Computed values

| compound | space group | system | theory | result |
|---|---|---|---|---|
| Rb3NbO4 | P2_13, #198 | (110) surface | r2SCAN | ionization potential (IP) 5.21 eV |
| NaInSnTeSe6 | C2, #5 | - | DD-RSH-CAM with spin-orbit coupling | calculated bandgap 1.29 eV |
| Pd11Ag24Te | Cm, #8 | - | r2SCAN | ρ_calc 10.76 g cm⁻³; decomposition energy ΔE_d (compound minus competing phases) 26 meV/atom; Fermi-level density of states 0.28 per eV per atom |
| Al3Si | Pm-3m, #221 | - | r2SCAN | ρ_calc 2.95 g cm⁻³; decomposition energy ΔE_d (compound minus competing phases) 155 meV/atom; energy of cohesion 3.71 eV per atom; Fermi-level density of states 0.36 per eV per atom |
| LiSrAlN2 | P2_1/c, #14 | - | a fit to the RPA's screening (on r2SCAN's bands) | range-separation parameter 1.33 Å⁻¹ |
| Al5P3Te3 | P6_3, #173 | - | HSE06 | calculated E_g^dir 2.06 eV; bandgap calculated with spin–orbit coupling (SOC) 1.99 eV |
| PbHfO4 | Cmmm, #65 | - | r2SCAN+rVV10 | ρ_calc 9.43 g cm⁻³; decomposition energy ΔE_d (compound minus competing phases) 41 meV/atom; energy of cohesion 5.93 eV per atom |
| Al4Mo5ReN12 | Amm2, #38 | - | PBEsol | total magnetic moment per atom 0.00 μ_B/atom |
| Co4GeB | Pnma | (100) surface | r2SCAN | E_surf 1.98 J/m^2 |
| Gd7Cu16ZnO32 | P2, #3 | - | r2SCAN | enthalpy of formation -1.73 eV per atom |
| TiTaO4 | P2/m, #10 | - | r2SCAN+rVV10 | ρ_calc 6.50 g cm⁻³; decomposition energy ΔE_d (compound minus competing phases) 257 meV/atom; energy of cohesion 7.05 eV per atom |
| HfRu8Si7 | Pm-3m | - | r2SCAN | shear modulus μ 105 GPa; E 278 GPa |